Crystal, Space group, System, Theory, Remark, Result
tantalum carbide, Fm-3m, "isolated 0.39 nm thick (111) slab, 3-atomic-layer slab with two Ta-terminated surfaces", PBEsol on rescaled r2SCAN geometries, this method missed its lab check on elements' work functions, work function 4.85 eV
titanium, P63/mmc, "isolated [0001] nanowire with a diameter of 0.79 nm, made, 13-atom repeat unit", r2SCAN meta-GGA, "this method missed its lab check on elements' work functions; partly reconstructed from the ideal cut; magnetic here, unlike the bulk, perhaps spuriously", work function 3.36 eV
Al/Ru-terminated RuAl(110) with an adlayer of Ru atoms, -, surface cell area 1.01 nm², rev-vdW-DF2, lies above a mixture of thinner and denser layers in rev-vdW-DF2; the program warned about an electronic state, φ (coverage 5.9 nm⁻²) 4.75 eV; average Bader charge per adsorbate at a coverage of 5.9 nm⁻² -0.29 e; φ (coverage 7.9 nm⁻²) 5.00 eV; average Bader charge per adsorbate at a coverage of 7.9 nm⁻² -0.31 e
zirconium trialuminide, I4/mmm, "isolated [100] nanowire with a diameter of 0.47 nm, made, D023, Al3Zr per 4-atom repeat", RPBE on rescaled r2SCAN geometries, this method missed its lab check on elements' work functions, work function 3.68 eV
Cu3Al, Pmmn, "free-standing 0.77 nm diameter [010] nanowire, with the a axis shorter than b, 20 atoms per repeat, as Al5Cu15", PBEsol on rescaled r2SCAN geometries, this method missed its lab check on elements' work functions, work function 4.47 eV
an adlayer of atomic P on Al-terminated NiAl(100), -, 1.0 nm² cell, rev-vdW-DF2, -, φ (coverage 10.0 nm⁻²) 5.35 eV; average Bader charge per adsorbate at a coverage of 10.0 nm⁻² -0.76 e; φ (coverage 12.1 nm⁻²) 5.29 eV; average Bader charge per adsorbate at a coverage of 12.1 nm⁻² -0.62 e; φ (coverage 13.1 nm⁻²) 5.28 eV; average Bader charge per adsorbate at a coverage of 13.1 nm⁻² -0.67 e
tantalum nitride, Fm-3m, "isolated 0.44 nm thick (100) slab, 2-layer slab", r2SCAN meta-GGA, this method missed its lab check on elements' work functions, work function 3.27 eV
hafnium nitride, Fm-3m, "isolated [111] nanowire with a diameter of 0.43 nm, made, Hf5N5 per period, 10 atoms in total", r2SCAN meta-GGA, "this method missed its lab check on elements' work functions; magnetic here, unlike the bulk, perhaps spuriously; not relaxed again in its lowest spin state; counted from a Fermi level inside its gap", work function 3.02 eV
"CoSi2(111) with an Si-Co-Si surface trilayer, originally bare, with an adsorbed Cl density of 16.4 atoms nm⁻²", -, 1.10 nm² surface cell, r2SCAN+rVV10, "a rebuilt layer, which a real surface needn't reach; r2SCAN+rVV10's magnetism here may be an artefact", work function 5.83 eV; work function change relative to the unmodified surface 0.50 eV
titanium disilicide, Cmcm, "isolated [001] nanowire with a diameter of 1.51 nm, made, Ti15Si30 per period, 45 atoms in total", PBEsol on rescaled r2SCAN geometries, this method missed its lab check on elements' work functions, work function 4.35 eV
"O adsorbed on clean Pd(111), coverage 22.9 nm⁻²", -, 0.79 nm² surface cell, rev-vdW-DF2//r2SCAN+rVV10, "a rebuilt layer, which a real surface needn't reach; its electronic state is in doubt; r2SCAN+rVV10 missed its lab check on level shifts; r2SCAN+rVV10's magnetism here may be an artefact", work function 6.33 eV; work function change relative to the unmodified surface 0.83 eV
"O adsorbed on clean Ta(110), coverage 19.6 nm⁻²", -, 0.92 nm² surface cell, r2SCAN+rVV10, "a rebuilt layer, which a real surface needn't reach; this method missed its lab check on level shifts", work function 4.18 eV; work function change relative to the unmodified surface -0.77 eV
adlayer of dmap on Al/Cu-terminated η2-CuAl(001) (axes b < c < a), -, "1.23 nm² cell, dmap: 1-dimethylamino-2-propoxide", rev-vdW-DF2, -, φ (coverage 0.8 nm⁻²) 3.37 eV; average Bader charge per adsorbate at a coverage of 0.8 nm⁻² -0.98 e; φ (coverage 1.6 nm⁻²) 2.95 eV; average Bader charge per adsorbate at a coverage of 1.6 nm⁻² -0.98 e; φ (coverage 2.4 nm⁻²) 2.57 eV; average Bader charge per adsorbate at a coverage of 2.4 nm⁻² -0.96 e
"H adsorbed on clean Rh(100), coverage 20.9 nm⁻²", -, 1.15 nm² surface cell, rev-vdW-DF2//r2SCAN+rVV10, r2SCAN+rVV10 missed its lab check on level shifts; r2SCAN+rVV10's magnetism here may be an artefact, work function 5.53 eV; work function change relative to the unmodified surface 0.15 eV
adsorbate-free VN(100), -, 0.67 nm² surface cell, r2SCAN+rVV10, its electronic state is in doubt, work function 3.64 eV
"W(110), with half a layer of O in threefold hollows (2×1), after adsorbing 21.2 F per nm²", -, 1.13 nm² cell, rev-vdW-DF2//r2SCAN+rVV10, "a rebuilt layer, which a real surface needn't reach; r2SCAN+rVV10 missed its lab check on level shifts", work function 6.56 eV; work function change relative to the unmodified surface 1.29 eV
"N adsorbed on clean Mo(211), coverage 12.4 nm⁻²", -, 0.97 nm² surface cell, rev-vdW-DF2//r2SCAN+rVV10, "a rebuilt layer, which a real surface needn't reach; r2SCAN+rVV10 missed its lab check on level shifts; r2SCAN+rVV10's magnetism here may be an artefact", work function 5.14 eV; work function change relative to the unmodified surface 0.78 eV
Ni2Al3, P-3m1, "free-standing 2.84 nm thick (10-10) film, 25 atomic layers, both faces Al-terminated", PBEsol on rescaled r2SCAN geometries, this method missed its lab check on elements' work functions, work function 4.00 eV
Ru2Al3, I4/mmm, "isolated 0.22 nm thick (110) slab, thickness of 1 atomic plane", RPBE on rescaled r2SCAN geometries, this method missed its lab check on elements' work functions, work function 4.51 eV
titanium aluminide, P4/mmm, "isolated 1.85 nm thick (111) slab, orientation relative to the four-atom cell axes, thickness of 8 atomic planes", r2SCAN meta-GGA, "this method missed its lab check on elements' work functions; magnetic here, unlike the bulk, perhaps spuriously", work function 4.36 eV
iridium, Fm-3m, "isolated 3.95 nm thick (110) slab, 29-layer slab", r2SCAN meta-GGA, this method missed its lab check on elements' work functions, work function 4.92 eV
Pt2Al3, P-3m1, "isolated [2-1-10] nanowire with a diameter of 1.18 nm, made, Al17Pt12 per period, 29 atoms in total", r2SCAN meta-GGA, this method missed its lab check on elements' work functions; partly reconstructed from the ideal cut, work function 4.26 eV
ditantalum nitride, P-3m1, "isolated [10-10] nanowire with a diameter of 0.62 nm, made, Ta8N4 per period, 12 atoms in total", r2SCAN meta-GGA, "this method missed its lab check on elements' work functions; magnetic here, unlike the bulk, perhaps spuriously", work function 3.72 eV